PBE+D3(BJ) predicts that a 2D form of HfSeTe (P3m1) (1L) has an avg. NN distance r<sub>NN</sub> of 2.740 Å, a thickness t measured between outermost atomic centres of 3.369 Å and a lattice parameter a of 3.817 Å.
GGA-PBE predicts that the (100) surface of PdNiGe2 (Pmn21) (3.6 Å film) has an avg. NN distance r<sub>NN</sub> of 2.480 Å, a film thickness t from the outermost nuclear positions of 2.728 Å and a minimum atomic pair distance r<sub>min</sub> of 2.480 Å.
GGA-PBE predicts that a sheet of In4AlGa3Se4Te4 has an avg. NN distance r<sub>NN</sub> of 2.642 Å, a thickness t measured between outermost atomic centres of 5.236 Å, a lattice parameter a of 8.170 Å, an average distance between Ga and its 4 nearest neighbours of 2.613 Å and an average distance between Al and its 4 nearest neighbours of 2.566 Å.
GGA-PBEsol predicts that the (10-10) surface of wurtzite MgSe (P63mc) (3.7 Å film) has an avg. NN distance r<sub>NN</sub> of 2.493 Å, a film thickness t from the outermost nuclear positions of 1.780 Å and a minimum atomic pair distance r<sub>min</sub> of 2.493 Å.
GGA-PBE predicts that the 2H Cu<sub>3</sub>Al martensite (1 0 0) surface (film thickness 8.5 Å) has an avg. NN distance r<sub>NN</sub> of 2.578 Å, a film thickness t from the outermost nuclear positions of 6.489 Å and a minimum atomic pair distance r<sub>min</sub> of 2.567 Å.
GGA-PBE gives the (11-20) facet of titanium sulfide (TiS) (P-6m2) (film thickness 6.5 Å) an avg. NN distance r<sub>NN</sub> of 2.411 Å, a film thickness t from the outermost nuclear positions of 5.301 Å and a minimum atomic pair distance r<sub>min</sub> of 2.385 Å.
GGA-PBEsol gives the (1 0 0) facet of Ca-Mn-Zn compound CaMnZn<sub>2</sub> (P4/nmm) (film thickness 6.1 Å) an avg. NN distance r<sub>NN</sub> of 2.612 Å, a film thickness t from the outermost nuclear positions of 4.793 Å and a minimum atomic pair distance r<sub>min</sub> of 2.404 Å.
GGA-PBE gives a (110) surface slab of iron nitride (FeN) (around 9 angstroms thick, outermost iron swapped out for manganese) an avg. NN distance r<sub>NN</sub> of 1.785 Å, a thickness t measured between outermost atomic centres of 7.653 Å and a distance from a substituent to the closest unsubstituted atom of the slab of 1.744 Å.
r²SCAN predicts that the (0 0 1) facet of beryllium oxide (BeO) (P4<sub>2</sub>/mnm) (film thickness 8.1 Å) has an avg. NN distance r<sub>NN</sub> of 1.571 Å, a film thickness t from the outermost nuclear positions of 6.665 Å and a minimum atomic pair distance r<sub>min</sub> of 1.550 Å.
GGA-PBE predicts that the (100) surface of CuBiOTe (P4/nmm) (6.1 Å film) has an avg. NN distance r<sub>NN</sub> of 2.389 Å, a film thickness t from the outermost nuclear positions of 4.540 Å and a minimum atomic pair distance r<sub>min</sub> of 2.177 Å.
GGA-PBEsol gives the C11b Hf<sub>2</sub>Cu (0 0 1) surface (film thickness 22.0 Å) an avg. NN distance r<sub>NN</sub> of 2.787 Å, a film thickness t from the outermost nuclear positions of 19.75 Å and a minimum atomic pair distance r<sub>min</sub> of 2.750 Å.
DFT-LDA gives the (0 1 0) facet of Nb-Mo compound NbMo<sub>5</sub> (Cmmm) (film thickness 20.0 Å) an avg. NN distance r<sub>NN</sub> of 2.671 Å, a film thickness t from the outermost nuclear positions of 17.64 Å and a minimum atomic pair distance r<sub>min</sub> of 2.635 Å.
DFT-LDA predicts that the (010) surface of Ni2GeSi (Pmc21) (11.2 Å film) has an avg. NN distance r<sub>NN</sub> of 2.261 Å, a film thickness t from the outermost nuclear positions of 9.770 Å and a minimum atomic pair distance r<sub>min</sub> of 2.193 Å.
GGA-PBEsol predicts that the (1 1 0) facet of thortveitite (Sc<sub>2</sub>Si<sub>2</sub>O<sub>7</sub>) (C2/m) (film thickness 15.2 Å) has an avg. NN distance r<sub>NN</sub> of 1.718 Å, a film thickness t from the outermost nuclear positions of 14.36 Å and a minimum atomic pair distance r<sub>min</sub> of 1.625 Å.
GGA-PBE predicts that a (001) surface slab of indium telluride (InTe) (around 9 angstroms thick, outermost indium swapped out for cadmium) has an avg. NN distance r<sub>NN</sub> of 3.044 Å, a thickness t measured between outermost atomic centres of 6.245 Å and a distance from a substituent to the closest unsubstituted atom of the slab of 2.965 Å.
GGA-PBEsol gives the wurtzite HgTe (11-20) surface (P6<sub>3</sub>mc) (film thickness 9.2 Å) an avg. NN distance r<sub>NN</sub> of 2.764 Å, a film thickness t from the outermost nuclear positions of 7.299 Å and a minimum atomic pair distance r<sub>min</sub> of 2.748 Å.
PBE+D3(BJ) predicts that a 2D form of CuScAsCl (R3m) (1L) has an avg. NN distance r<sub>NN</sub> of 2.473 Å, a thickness t measured between outermost atomic centres of 4.023 Å and a lattice parameter a of 3.795 Å.
r²SCAN gives the (1 0 0) facet of magnesium tantalum niobium oxide (MgTaNbO<sub>6</sub>) (P-42<sub>1</sub>m) (film thickness 9.5 Å) an avg. NN distance r<sub>NN</sub> of 1.908 Å, a film thickness t from the outermost nuclear positions of 9.206 Å and a minimum atomic pair distance r<sub>min</sub> of 1.787 Å.
r²SCAN gives the ordered In<sub>0.5</sub>Ga<sub>0.5</sub>Te (11-20) surface (R-3m) (film thickness 6.4 Å) an avg. NN distance r<sub>NN</sub> of 2.812 Å, a film thickness t from the outermost nuclear positions of 5.405 Å and a minimum atomic pair distance r<sub>min</sub> of 2.530 Å.
rev-vdW-DF2 gives a 2D form of 1T-PtSe<sub>2</sub> (2 layers thick) an avg. NN distance r<sub>NN</sub> of 2.524 Å and a thickness t measured between outermost atomic centres of 7.843 Å.
rVV10 predicts that a 2D form of BN (P-6m2) (2 layers thick) has an avg. NN distance r<sub>NN</sub> of 1.456 Å, a thickness t measured between outermost atomic centres of 3.346 Å and an average interlayer distance d of 3.345 Å.
GGA-PBEsol predicts that a (110) surface slab of CdGeAs<sub>2</sub> (thickness t ≈ 8 Å (ordered-cell indices), Bi substitution at the outermost As sites) has an avg. NN distance r<sub>NN</sub> of 2.503 Å, a thickness t measured between outermost atomic centres of 8.048 Å and a distance from a substituent to the closest unsubstituted atom of the slab of 2.621 Å.
GGA-PBEsol gives the (10-10) surface of HfTa2C3 (P-3m1) (5.5 Å film) an avg. NN distance r<sub>NN</sub> of 2.038 Å, a film thickness t from the outermost nuclear positions of 4.326 Å and a minimum atomic pair distance r<sub>min</sub> of 1.983 Å.
GGA-PBEsol predicts that the face-centered cubic Ti (1 1 0) surface (film thickness 5.7 Å) has an avg. NN distance r<sub>NN</sub> of 2.694 Å, a film thickness t from the outermost nuclear positions of 4.046 Å and a minimum atomic pair distance r<sub>min</sub> of 2.694 Å.